First-principles data

AMSET without the carriers' screening of phonons (r²SCAN's bands fitted to HSE06's, with spin-orbit coupling) predicts that Ba₂GaGeP [P2₁/m] has an AMSET electron drift mobility at T = 600 K of 25 cm² V⁻¹ s⁻¹, a peak n-type thermoelectric power factor S²σ at 600 K from AMSET of 17.4 μW/(cm K²), a S (AMSET, ne = 10¹⁹ cm⁻³, T = 600 K) of -381 μV K⁻¹, a zT_max (n-type, 600 K, assumed κ_lat) of 0.74, an AMSET electron mobility along the second-best axis at 600 K of 28 cm² V⁻¹ s⁻¹ and an intrinsic electron–polar-phonon scattering rate at 600 K of 120.3 per ps.

AMSET without the carriers' screening of phonons (r²SCAN's bands fitted to HSE06's, with spin-orbit coupling) predicts that RbCu₃Se₂ [P3̄m1] has an AMSET electron drift mobility at T = 600 K of 13 cm² V⁻¹ s⁻¹, a peak n-type thermoelectric power factor S²σ at 600 K from AMSET of 12.9 μW/(cm K²), a S (AMSET, ne = 10¹⁹ cm⁻³, T = 600 K) of -376 μV K⁻¹, a zT_max (n-type, 600 K, assumed κ_lat) of 0.35, an AMSET electron mobility along the second-best axis at 600 K of 17 cm² V⁻¹ s⁻¹ and an intrinsic electron–polar-phonon scattering rate at 600 K of 232.7 per ps.

AMSET without the carriers' screening of phonons (r²SCAN's bands fitted to HSE06's, with spin-orbit coupling) gives BaAu₂S₂ [I4₁/amd] an AMSET electron drift mobility at T = 600 K of 11 cm² V⁻¹ s⁻¹, a peak n-type thermoelectric power factor S²σ at 600 K from AMSET of 7.5 μW/(cm K²), a S (AMSET, ne = 10¹⁹ cm⁻³, T = 600 K) of -372 μV K⁻¹, a zT_max (n-type, 600 K, assumed κ_lat) of 0.30, an AMSET electron mobility along the second-best axis at 600 K of 8 cm² V⁻¹ s⁻¹ and an intrinsic electron–polar-phonon scattering rate at 600 K of 338.2 per ps.

AMSET without the carriers' screening of phonons (r²SCAN's bands fitted to HSE06's, with spin-orbit coupling) gives lithium nitride (Li₃N) [P6₃/mmc] an AMSET electron drift mobility at T = 600 K of 41 cm² V⁻¹ s⁻¹, a peak n-type thermoelectric power factor S²σ at 600 K from AMSET of 5.4 μW/(cm K²), a S (AMSET, ne = 10¹⁹ cm⁻³, T = 600 K) of -268 μV K⁻¹, a zT_max (n-type, 600 K, assumed κ_lat) of 0.26, an AMSET electron mobility along the second-best axis at 600 K of 35 cm² V⁻¹ s⁻¹ and an intrinsic electron–polar-phonon scattering rate at 600 K of 120.4 per ps.

AMSET, without screening, in r²SCAN with spin-orbit coupling predicts that chalcopyrite magnesium silicon arsenide (temperature: 600, carriers: electrons, doping: 19) has an AMSET electron drift mobility at T = 600 K of 109 cm² V⁻¹ s⁻¹, a S (AMSET, ne = 10¹⁹ cm⁻³, T = 600 K) of -269 μV K⁻¹ and a peak n-type thermoelectric power factor S²σ at 600 K from AMSET of 15.3 μW/(cm K²).

AMSET without the carriers' screening of phonons (r²SCAN's bands fitted to HSE06's, with spin-orbit coupling) gives magnesium telluride (MgTe) [F4̄3m] an AMSET electron drift mobility at T = 600 K of 81 cm² V⁻¹ s⁻¹, a peak n-type thermoelectric power factor S²σ at 600 K from AMSET of 9.2 μW/(cm K²), a S (AMSET, ne = 10¹⁹ cm⁻³, T = 600 K) of -216 μV K⁻¹, a zT_max (n-type, 600 K, assumed κ_lat) of 0.27, an AMSET electron mobility along the second-best axis at 600 K of 81 cm² V⁻¹ s⁻¹ and an intrinsic electron–polar-phonon scattering rate at 600 K of 96.9 per ps.

AMSET without the carriers' screening of phonons (r²SCAN's bands fitted to HSE06's, with spin-orbit coupling) predicts that Cu₂MgSiSe₃S [Cm] has an AMSET electron drift mobility at T = 600 K of 133 cm² V⁻¹ s⁻¹, a peak n-type thermoelectric power factor S²σ at 600 K from AMSET of 5.6 μW/(cm K²), a S (AMSET, ne = 10¹⁹ cm⁻³, T = 600 K) of -193 μV K⁻¹, a zT_max (n-type, 600 K, assumed κ_lat) of 0.28, an AMSET electron mobility along the second-best axis at 600 K of 135 cm² V⁻¹ s⁻¹ and an intrinsic electron–polar-phonon scattering rate at 600 K of 55.0 per ps.

AMSET without the carriers' screening of phonons (r²SCAN's bands fitted to HSE06's, with spin-orbit coupling) predicts that Cu₂CdSiSe₄ [Pmn2₁] has an AMSET electron drift mobility at T = 600 K of 197 cm² V⁻¹ s⁻¹, a peak n-type thermoelectric power factor S²σ at 600 K from AMSET of 6.1 μW/(cm K²), a S (AMSET, ne = 10¹⁹ cm⁻³, T = 600 K) of -165 μV K⁻¹, a zT_max (n-type, 600 K, assumed κ_lat) of 0.30, an AMSET electron mobility along the second-best axis at 600 K of 204 cm² V⁻¹ s⁻¹ and an intrinsic electron–polar-phonon scattering rate at 600 K of 50.5 per ps.

AMSET without the carriers' screening of phonons (r²SCAN's bands fitted to HSE06's, with spin-orbit coupling) gives Cu₂Ga₂Se₃S [C2] an AMSET electron drift mobility at T = 600 K of 286 cm² V⁻¹ s⁻¹, a S (AMSET, ne = 10¹⁹ cm⁻³, T = 600 K) of -158 μV K⁻¹, an AMSET electron mobility along the second-best axis at 600 K of 289 cm² V⁻¹ s⁻¹, an intrinsic electron–polar-phonon scattering rate at 600 K of 36.3 per ps, a ratio of POP to total scattering rate for electrons in the pristine crystal at T = 600 K of 93 % and an electrical conductivity at an electron concentration of 10¹⁹ cm⁻³ and 600 K (AMSET) of 297 S/cm.

AMSET without the carriers' screening of phonons (r²SCAN's bands fitted to HSE06's, with spin-orbit coupling) predicts that LaHBr₂ [P6₃/mmc] has an AMSET electron drift mobility at T = 600 K of 4 cm² V⁻¹ s⁻¹, a peak n-type thermoelectric power factor S²σ at 600 K from AMSET of 2.8 μW/(cm K²), a S (AMSET, ne = 10¹⁹ cm⁻³, T = 600 K) of -365 μV K⁻¹, a zT_max (n-type, 600 K, assumed κ_lat) of 0.12, an AMSET electron mobility along the second-best axis at 600 K of 6 cm² V⁻¹ s⁻¹ and an intrinsic electron–polar-phonon scattering rate at 600 K of 377.0 per ps.

AMSET without the carriers' screening of phonons (r²SCAN's bands fitted to HSE06's, with spin-orbit coupling) predicts that Bi₂SeS₂ [Pnma] (temperature: 600, bands: hse06, carriers: electrons, doping: 19) has an AMSET electron drift mobility at T = 600 K of 16 cm² V⁻¹ s⁻¹, an AMSET electron mobility along the second-best axis at 600 K of 11 cm² V⁻¹ s⁻¹, a ratio of POP to total scattering rate for electrons in the pristine crystal at T = 600 K of 97 %, an intrinsic electron–polar-phonon scattering rate at 600 K of 199.9 per ps, a μe (n = 10¹⁹ cm⁻³, 600 K, AMSET) of 16 cm² V⁻¹ s⁻¹ and an electrical conductivity at an electron concentration of 10¹⁹ cm⁻³ and 600 K (AMSET) of 25 S/cm.

AMSET without the carriers' screening of phonons (r²SCAN's bands fitted to HSE06's, with spin-orbit coupling) predicts that Rb₂CuTaTe₄ [Fddd] (temperature: 600, bands: hse06, carriers: electrons, doping: 19) has an AMSET electron drift mobility at T = 600 K of 2 cm² V⁻¹ s⁻¹, an AMSET electron mobility along the second-best axis at 600 K of 1 cm² V⁻¹ s⁻¹, a ratio of POP to total scattering rate for electrons in the pristine crystal at T = 600 K of 98 %, an intrinsic electron–polar-phonon scattering rate at 600 K of 504.9 per ps, a μe (n = 10¹⁹ cm⁻³, 600 K, AMSET) of 1 cm² V⁻¹ s⁻¹ and an electrical conductivity at an electron concentration of 10¹⁹ cm⁻³ and 600 K (AMSET) of 2 S/cm.